Simulation summary

formula & symmetry & system & method & remark & result \\
\hline
Mo$_{2}$Si$_{2}$Te$_{7}$ & #149 & - & HSE & - & computed smallest direct gap 1.55 eV; computed E$_{gap}$ with SO coupling 1.34 eV \\
Al$_{17}$Gd$_{8}$Lu$_{4}$N$_{3}$O$_{45}$Si$_{3}$ & #1 & - & HSE & - & computed smallest direct gap 4.27 eV; computed E$_{gap}$ with SO coupling 4.25 eV \\
Mg$_{2}$ScSi$_{2}$ & #127 & - & r²SCAN & - & G 38 GPa; Young's modulus of elasticity 96 GPa \\
Sn4SbTe2 & R-3m & (0001) surface & learned potential, on a structure that it relaxed and DFT didn't & - & oxygen adsorption energy predicted by a machine-learning interatomic potential on a structure optimised by the potential rather than by DFT 1.75 eV; E$_{ads}$ of H$_{2}$O (MLIP energy and geometry, no DFT relaxation) -0.14 eV; O adsorption energy minus H$_{2}$O adsorption energy from a machine-learned potential (geometry optimised with that potential, not DFT) 1.89 eV \\
Al$_{2}$CdCsGa$_{3}$Se$_{9}$Te$_{3}$Zn$_{3}$ & #1 & - & r²SCAN+rVV10 & - & V/N 26.9 Å³ per atom \\
InMg$_{2}$Pd$_{4}$Sn(11$\bar{2}$0) surface & #166 & - & r²SCAN & - & workfunction 4.31 eV \\
O$_{3}$RbSb & #148 & - & PBE0 & - & computed smallest direct gap 5.50 eV; mass density 5.08 g/cm³ \\
thorium ditelluride & #164 & - & r²SCAN+U+rVV10 & - & bulk modulus K 22 GPa \\
BaCuInS$_{3}$(132) surface & #63 & - & r²SCAN+rVV10 & perhaps lowered by a distortion & γ$_{surf}$ 0.64 J/m2 \\
monoclinic Nb6C5 & C2/m & - & r²SCAN & - & mass density 7.63 g/cm³; E$_{compound}$ − E$_{competing}$ phases -65 meV/atom; cohesion energy 7.67 eV atom⁻¹; N(E$_{F}$) 0.36 per eV per atom \\
AlRu$_{2}$Sc(210) surface & #225 & - & r²SCAN & - & workfunction 4.06 eV \\
Bi$_{11}$LuO$_{42}$Te$_{4}$W$_{4}$ & #1 & - & r²SCAN+U & - & computed E$_{gap}$ 2.16 eV \\
NiRhTa & #40 & - & r²SCAN & - & magnetic moment per atom 0.00 μB per atom \\
Zr3AlC2 MAX phase & P63/mmc & - & r²SCAN & - & ΔE$_{f}$ -0.85 eV atom⁻¹ \\
europium difluoride & #62 & - & r²SCAN & - & mean specific surface energy of the Wulff polyhedron 0.63 J/m2; largest {hkl} Wulff area fraction 36 %; degree of flatness of the equilibrium particle shape 1.07; elongation of the equilibrium crystal shape 1.02; Wulff crystal sphericity 0.95; ΔE$_{f}$ (5 nm particle) -4.012 eV atom⁻¹ \\
CaCd2ZnO4 & R-3m & - & r²SCAN & - & ΔE$_{f}$ -1.78 eV atom⁻¹ \\
Bi$_{3}$GeMoO$_{12}$V & #3 & - & HSE & - & computed E$_{gap}$ 2.99 eV \\
Nb2Fe3Si & P63/mmc & - & r²SCAN & - & V/N 13.4 Å³ per atom \\
Zn2Sn2SbP3 & C2 & - & HSE & - & computed smallest direct gap 1.06 eV; computed E$_{gap}$ with SO coupling 0.99 eV \\
Al$_{2}$Cd$_{2}$S$_{5}$ & #164 & - & r²SCAN & - & ΔE$_{f}$ -0.99 eV atom⁻¹ \\
AsCaNi(110) surface & #109 & - & RPBE & - & RPBE ΔE$_{ads}$(*H) -0.44 eV \\
BIn$_{2}$Pd$_{6}$ & #186 & - & GGA-PBEsol & - & mass density 10.93 g/cm³; E$_{compound}$ − E$_{competing}$ phases 18 meV/atom; N(E$_{F}$) 0.34 per eV per atom \\
Al$_{14}$Ca$_{13}$ & #12 & - & r²SCAN & - & bulk modulus K 43 GPa \\
In$_{6}$N$_{13}$Zr$_{9}$(0001) surface & #164 & - & r²SCAN & on the second side of (0001), next to In & ΔE‡_diss from H$_{2}$O(g) (r²SCAN) 1.55 eV; dissociation barrier of adsorbed H$_{2}$O (r2SCAN) 1.67 eV; H$_{2}$O dissociation TS energy (r2SCAN) 1.55 eV; H$_{2}$O dissociated-state energy with the fragments next to each other (r2SCAN meta-GGA) 1.19 eV \\